TiSn2O4 (space group P42/mbc) by r2SCAN => mean Bader charge (Ti) 2.32 e, mean Bader charge (Sn) 1.41 e, mean Bader charge (O) -1.29 e
Zr2Fe3Ru (space group P63/mmc) by r2SCAN => field gradient Vzz (Zr) 0.21 ×10²¹ V/m², field gradient's asymmetry (Zr) 0.00, quadrupole coupling size (Zr) 0.909 MHz, highest NQR line (Zr) 0.273 MHz, field gradient Vzz (Fe) -3.61 ×10²¹ V/m², field gradient's asymmetry (Fe) 0.67
Zr4AuZn3 (space group Pmm2) by r2SCAN (remark: metallic, and in good metals electrons carry most of the heat) => bulk over shear modulus 2.61, longitudinal sound speed 4.66 km/s, transverse sound speed 2.35 km/s, mean sound speed 2.63 km/s, Debye temperature 293 K, minimum lattice thermal conductivity 0.73 W/(m K)
VW5Cr4 (space group P4/mmm) by r2SCAN => nearest neighbours (W–Cr) 2.61 Å, nearest neighbours (V–W) 2.64 Å